{"formula": "vacuum-separated ZrO2 (010) slab containing 6 cation layers and constructed from the monoclinic structure (space group P21/c)", "case": "each surface carrying 2 added NH3 per 27 Å²", "xc": "HSE06 on r²SCAN+rVV10 geometries", "remark": "not checked against measurements; sensitive to the arrangement of H; the k-mesh can miss a band edge", "two-surface average ionization energy (IE) [eV]": 5.26, "electron affinity averaged over both surfaces [eV]": 0.68, "calculated E_gap (counting any surface states) [eV]": 4.6}
{"formula": "substrate-free Hf0.5Zr0.5O2 film with a thickness of 8 cation layers, cut parallel to the (101) plane of the polar Pca21 crystal", "case": "polar c axis, alternating Hf and Zr planes, 1×2 supercell, 1 F⁻ adsorbed on the positive surface and 1 O replaced by F on the negative surface per 74 Å² cell", "xc": "one-shot HSE06 on r²SCAN+rVV10 orbitals and geometries", "remark": "this method missed its lab check; the k-mesh can miss a band edge", "ionization energy from the bulk VBM at the positive polar surface [eV]": 7.85, "bulk-referenced ionization potential of the negatively polarized surface [eV]": 8.40}
{"formula": "a free-standing (010) film of 8 cation layers cut from polar orthorhombic (Pca21) HfO2", "case": "polar axis c, with 2 × (O replaced by 2 F) on each face per 26 Å² cell", "xc": "one-shot HSE06 on r²SCAN+rVV10 orbitals and geometries", "remark": "this method missed its lab check; the k-mesh can miss a band edge", "mean bulk-based ionization potential (IP) of the top and bottom surfaces [eV]": 8.50}